DFT results

Within r²SCAN+rVV10, the (11-20) surface of NiFe in P-6m2 (7.4 Å film) is found to have a net spin moment of 1.84 μB per atom.

A W substitutional on Mo in MoNbSe4 in P-6m2, hexagonal (1 out of 4) was studied in DFT-PBE, where its D(E) averaged from about 0.4 eV below to about 0.4 eV above EF equals 0.400 states/eV per atom.

Within DFT-PBE, ordered NiGe0.5Si0.5 (100) in Pmn2_1, orthorhombic (thickness t = 6.8 Å) is found to have a D(E) averaged from about 0.2 eV below to about 0.2 eV above EF of 0.451 states/eV per atom.

ordered Al0.25Ga0.75P in P-43m, cubic was studied in PET-OMAD-S+D3(BJ) (machine-learned potential), where its E_form equals -0.41 eV per atom.